DFT results

hybrid DFT (HSE06) predicts that the (001) surface plane of monoclinic La₃InSn₃ [C2/m, monoclinic] (14.7 Å slab) has a density of states within about 0.2 eV of the Fermi level of 0.377 states/eV per atom. rev-vdW-DF2 predicts that monoclinic Ge₄Se₃S [Cm, monoclinic] has a volume of 25.4 Å³ per atom. r²SCAN+SOC predicts that the (100) surface of RbCuF3 [I4/mcm] (8.8 Å film) (remark: doubtful: it includes the strain energy of another functional's geometry) has a surface energy of 0.40 J/m². hybrid DFT (HSE06) predicts that InSbTe4 [C2/m] has a computed band gap of 0.00 eV. r²SCAN+D3(BJ)-ATM gives a neutral vacant Ir site in cubic NaCaIrH₆ [F4̄3m, cubic] (72-site supercell) (remark: doubtful: the moment doesn't fit the electron count, so bands are partly filled on this k-mesh) a net spin moment of the cell of 0.852 μB and a largest spin moment on one atom of 0.031 μB. DFT (r2SCAN) gives BiSeI [Pnma] a hole mass (harmonic mean over directions) of 1.229 m_e. DFT (PBEsol) gives the (010) surface plane of monoclinic V₂CuGa [P2₁/m, monoclinic] (4.7 Å slab) a density of states within about 0.2 eV of the Fermi level of 0.766 states/eV per atom. DFT (PBEsol) predicts that a Cu dopant on a Ga site in GaAs (gallium(III) arsenide) (1/16 substitution) has a substitution energy of 1.66 eV.